## clean Cu(111), reaction Si(NCO)4 → Si(NCO)3* + NCO* at a full inhibitor layer of aniline (bound by aniline → C6H6N* + ½ H2; 5.4 per nm²), less one molecule per cell,, 1.48 nm² cell
rev-vdW-DF2//r²SCAN+rVV10 results
remark: not checked against measurements; a surface atom is drawn up, over an unknown barrier
reaction energy with the products still adsorbed, referenced to the separated reactants: 1.73 eV

## clean W(110), reaction Hf(NMe2)4 → Hf(NMe2)3* + NMe2* (Hf(NMe2)4 = tetrakis(dimethylamido)hafnium) at a full inhibitor layer of (tert-butyl)(dimethylamino)dimethylsilane (bound by SiMe2(tBu)(NMe2) → SiC8H20N* + ½ H2; 2.0 per nm²), 1.48 nm² cell
r²SCAN+rVV10 results
remark: not checked against measurements; the inhibitors move aside, over an unknown barrier
reaction energy with the products still adsorbed, referenced to the separated reactants: 1.49 eV

## amorphous SiO2 with 4.1 OH per nm², reaction O-H* + AlHMe2 → O-AlHMe* + CH4 (AlHMe2 = hydridodimethylaluminium), 1.45 nm² cell
ωB97M-V//r²SCAN+rVV10 results
remark: not checked against measurements; one patch of a glass that a learned potential made; the slab has a lower form
reaction energy including product desorption, relative to the separated reactants: -2.77 eV

## amorphous HfO2 with 6.7 OH per nm², reaction O-H* + Hf(MeCp)2Me2 → O-Hf(MeCp)2Me* + CH4 (Hf(MeCp)2Me2 = dimethylbis(methylcyclopentadienyl)hafnium) at a full inhibitor layer of acetylacetone (enol) (bound by Hacac + OH* → C5H7O2* + H2O; 3.3 per nm²), less one molecule per cell,, 1.19 nm² cell
ωB97M-V//r²SCAN+rVV10 results
remark: not checked against measurements; a surface atom is drawn up, over an unknown barrier; one patch of a glass that a learned potential made
reaction energy with the products still adsorbed, referenced to the separated reactants: -1.02 eV
reaction energy including product desorption, relative to the separated reactants: -0.88 eV

## hydroxylated monoclinic ZrO2(-111), with 4.5 bridging OH per nm², reaction O-H* + Ru(acac)3 → O-Ru(acac)2* + Hacac (Ru(acac)3 = tris(acetylacetonato)ruthenium), 1.33 nm² cell
optB88-vdW//r²SCAN+rVV10 results
remark: not checked against measurements
reaction energy with the products still adsorbed, referenced to the separated reactants: -1.59 eV
reaction energy including product desorption, relative to the separated reactants: 0.24 eV
overall energy change from isolated reactants to isolated products (with annealing of the surface): -0.95 eV
byproduct desorption energy, E_des: 1.83 eV

## clean TiN(100), reaction SiMe2(C2H4CF3)(NMe2) → C7H15F3NSi* + H* (by C-H scission, on the surface's metal atoms; SiMe2(C2H4CF3)(NMe2) = (dimethylamino)dimethyl(3,3,3-trifluoropropyl)silane), 1.16 nm² cell
r²SCAN+rVV10 results
remark: not checked against measurements
reaction energy with the products still adsorbed, referenced to the separated reactants: -1.26 eV

## bare NiAl(110), reaction [C4H9S]* + MoO2Cl2 → Cl* + [C4H9S]MoO2Cl at a full inhibitor layer of butanethiol (bound by BuSH → C4H9S* + ½ H2; 6.5 per nm²), 0.92 nm² cell
r²SCAN+rVV10 results
remark: not checked against measurements
reaction energy including product desorption, relative to the separated reactants: 0.34 eV

## H-passivated Si(110) with a single H bonded to every outermost Si atom, reaction Si-H* + Hf(MeCp)2Me(OMe) → Si-Me* + HfH(MeCp)2(OMe) (Hf(MeCp)2Me(OMe) = methoxo(methyl)bis(methylcyclopentadienyl)hafnium), 1.25 nm² cell
r²SCAN+rVV10 results
remark: not checked against measurements
reaction energy with the products still adsorbed, referenced to the separated reactants: -0.87 eV
reaction energy including product desorption, relative to the separated reactants: -0.19 eV
byproduct desorption energy, E_des: 0.67 eV

## disordered RuO2 layer on Ru(0001), with 3.8 OH per nm² (a model of ruthenium's native oxide), reaction Ti(NMe2)4 → Ti(NMe2)3* + NMe2* (Ti(NMe2)4 = tetrakis(dimethylamido)titanium), 1.57 nm² cell
rev-vdW-DF2//r²SCAN+rVV10 results
remark: not checked against measurements; its electronic state is in doubt; one patch of a glass that a learned potential made; other bonds change too
adsorbed-product state energy with respect to the isolated reactants (with annealing of the surface): -1.98 eV

## bare cubic TaN(100), distorted, reaction Ru(dmbd)(CO)3 → C9H9O3Ru* + H* (by C-H scission, with the H going to the surface's N; Ru(dmbd)(CO)3 = tricarbonyl(2,3-dimethylbutadiene)ruthenium), 1.54 nm² cell
r²SCAN+rVV10 results
remark: not checked against measurements; a structure isn't fully relaxed; the ideal slab's distortion is peculiar to this cell
reaction energy with the products still adsorbed, referenced to the separated reactants: -2.49 eV

## wurtzite CoO(0001) with 5.7 bridging OH per nm² (a model of cobalt's native oxide), reaction Ru(tmm)(CO)3 → Ru(tmm)(CO)2* + CO (Ru(tmm)(CO)3 = tricarbonyl(trimethylenemethane)ruthenium) at a full inhibitor layer of 3-hexyne (bound by hexyne + H* → C6H11*; 2.8 per nm²), less one molecule per cell,, 1.40 nm² cell
optB88-vdW//r²SCAN+rVV10 results
remark: not checked against measurements; this method nearly closes the oxide's gap
reaction energy with the products still adsorbed, referenced to the separated reactants: 0.28 eV
reaction energy including product desorption, relative to the separated reactants: 0.28 eV

## bare Ru(0001), reaction RuO4 → RuO3* + O* at a full inhibitor layer of 1-octanethiol (bound by OctSH → C8H17S* + ½ H2; 5.7 per nm²), less one molecule per cell,, 1.57 nm² cell
rev-vdW-DF2//r²SCAN+rVV10 results
remark: not checked against measurements; the reference layer relaxed to a lower form
reaction energy with the products still adsorbed, referenced to the separated reactants: -3.93 eV

## W-terminated WC(0001), bare, reaction RuCp2 → C10H9Ru* + H* (by C-H scission; RuCp2 = bis(cyclopentadienyl)ruthenium), 0.88 nm² cell
r²SCAN+rVV10 results
remark: not checked against measurements
adsorbed-product state energy with respect to the isolated reactants (with annealing of the surface): -3.44 eV

## amorphous Si3N4 surface with 4.3 NH2 nm⁻² and 4.3 NH nm⁻², reaction [C6H5O]* + Hf(NMe2)4 → NMe2* + [C6H5O]Hf(NMe2)3 (Hf(NMe2)4 = tetrakis(dimethylamido)hafnium) at a full inhibitor layer of phenol (bound by phenol → C6H5O* + H*; 1.7 per nm²), 1.16 nm² cell
rev-vdW-DF2//r²SCAN+rVV10 results
remark: not checked against measurements; its edge-sharing tetrahedra may be unusually reactive; one patch of a glass that a learned potential made; the slab has a lower form
reaction energy with the products still adsorbed, referenced to the separated reactants: -0.77 eV
reaction energy including product desorption, relative to the separated reactants: -0.13 eV

## hydroxylated rutile SnO2(110), with 4.7 terminal OH and 4.7 bridging OH per nm², reaction O-H* + MoF6 → O-MoF5* + HF, 1.29 nm² cell
r²SCAN+rVV10 results
remark: not checked against measurements; other bonds change too; sensitive to the slab's thickness
reaction energy with the products still adsorbed, referenced to the separated reactants: -1.01 eV
reaction energy including product desorption, relative to the separated reactants: -0.23 eV
byproduct desorption energy, E_des: 0.77 eV

## bare C54-TiSi2(001), reaction C5H4N* + H2 → pyridine + H* at a full inhibitor layer of pyridine (bound by pyridine → C5H4N* + H*; 3.8 per nm²), 1.57 nm² cell
RPBE//r²SCAN+rVV10 results
remark: r2SCAN+rVV10 missed its lab check on layers' densities and losses; the slab has a lower form
overall energy change from isolated reactants to isolated products (with annealing of the surface): -0.06 eV

## bare Co(0001), reaction Ru(EtCp)(dmpd) → C14H19Ru* + H* (by C-H scission; Ru(EtCp)(dmpd) = (2,4-dimethylpentadienyl)(ethylcyclopentadienyl)ruthenium), 0.84 nm² cell
r²SCAN+rVV10 results
remark: not checked against measurements
adsorbed-product state energy with respect to the isolated reactants (with annealing of the surface): -2.20 eV

## clean Mo(110), reaction [C2H5S]* + Mo(CO)6 → [C2H5S]Mo(CO)5* + CO at a full inhibitor layer of diethyl sulfide (bound by Et2S → C2H5S* + C2H5*; 2.6 per nm²), 1.54 nm² cell
rev-vdW-DF2//r²SCAN+rVV10 results
remark: not checked against measurements
reaction energy with the products still adsorbed, referenced to the separated reactants: 0.34 eV
reaction energy including product desorption, relative to the separated reactants: 1.12 eV

## H-passivated Ge(100)-2×1 with each dimer atom bonded to one H, reaction Ge-H* + PH2(tBu) → Ge-PH(tBu)* + H2 (PH2(tBu) = (tert-butyl)phosphine), 1.28 nm² cell
rev-vdW-DF2//r²SCAN+rVV10 results
remark: not checked against measurements
reaction energy with the products still adsorbed, referenced to the separated reactants: -0.55 eV
reaction energy including product desorption, relative to the separated reactants: -0.50 eV
byproduct desorption energy, E_des: 0.05 eV

## amorphous Al2O3 with 7.2 OH per nm², reaction O-[C8H11O2Si]* + MoO2Cl2 → O-MoO2Cl* + [C8H11O2Si]Cl at a full inhibitor layer of trimethoxy(phenyl)silane (bound by SiPh(OMe)3 + H* → SiC8H11O2* + CH4O; 1.8 per nm²), less one molecule per cell,, 1.11 nm² cell
r²SCAN+rVV10 results
remark: not checked against measurements; one patch of a glass that a learned potential made; the slab has a lower form
reaction energy with the products still adsorbed, referenced to the separated reactants: -0.55 eV

## amorphous WO3 with 4.1 OH per nm² (a model of tungsten's native oxide), carrying the product of Ru(PhEt)(Et-chd) → Ru(PhEt)* + Et-chd, reaction Ru(PhEt)* + H2 → RuH(PhEt·H)*, 1.46 nm² cell
rev-vdW-DF2//r²SCAN+rVV10 results
remark: not checked against measurements; its electronic state is in doubt; one patch of a glass that a learned potential made; the precursor's own reaction is doubtful
reaction energy with the products still adsorbed, referenced to the separated reactants: 0.10 eV

## bare tetragonal W2N(001) (β-Mo2N structure type), reaction Hf(NMe2)4 → C8H23HfN4* + H* (by C-H scission, on the surface's metal atoms; Hf(NMe2)4 = tetrakis(dimethylamido)hafnium), 1.46 nm² cell
RPBE//r²SCAN+rVV10 results
remark: not checked against measurements; its electronic state is in doubt; the slab has a lower form
adsorbed-product state energy with respect to the isolated reactants (with annealing of the surface): -1.23 eV

## clean Pt(111), reaction C4H9S* + H2 → BuSH + H* at a full inhibitor layer of butanethiol (bound by BuSH → C4H9S* + ½ H2; 5.4 per nm²), 1.67 nm² cell
r²SCAN+rVV10 results
remark: this method missed its lab check on layers' densities and losses; the reference surface relaxed to a lower form
reaction energy with the products still adsorbed, referenced to the separated reactants: 0.49 eV
reaction energy including product desorption, relative to the separated reactants: 1.12 eV
byproduct desorption energy, E_des: 0.63 eV

## hydroxylated h-La2O3(0001) with 10.0 OH nm⁻², reaction MoO2Cl2 → MoO2Cl* + Cl* at a full inhibitor layer of butanethiol (bound by BuSH + OH* → C4H9S* + H2O; 5.8 per nm²), less one molecule per cell,, 1.20 nm² cell
HSE06-D3(BJ)//r²SCAN+rVV10 results
remark: not checked against measurements; in the adsorbed product the ligand only bridges to the surface; the slab has a lower form; the surface has many forms, and lower ones may exist
reaction energy with the products still adsorbed, referenced to the separated reactants: -1.06 eV